Calculated properties

Crystal  Symmetry  Case  Functional  Remark  Result
Y5CuTe4  I4/m  Au substituting for Cu, 1 in 4  r2SCAN+SOC  doubtful: it includes the strain energy of another functional's geometry  substitution energy -1.73 eV
SrCaAuP  #8  -  PET-OMat-S (machine-learned potential)  -  shear modulus (Hill average) 12.58 GPa; Young's modulus (Hill average) 33.01 GPa; highest zone-centre vibration of the computed cell 268.1 cm⁻¹; energy of mixing from Sr2AuP and Ca2AuP in the R3m structure 12.58 meV/atom; Poisson's ratio (Hill average) 0.312; longitudinal speed of sound in a polycrystal 3.056 km/s
La$_2$PtN$_2$  #139  -  PBEsol  -  shear modulus (Hill average) 57.91 GPa; Young's modulus (Hill average) 151.3 GPa; elastic constant C11 202.0 GPa; elastic constant C12 86.39 GPa; elastic constant C13 75.82 GPa; elastic constant C33 305.6 GPa
VH$_4$O$_2$ICl  #8  -  PBEsol+SOC  not the ground state; doubtful: the cell and its end members may not have kept one structure  energy of mixing from VH4O2Cl2 and VH4O2I2 in the C2/m structure 21.19 meV/atom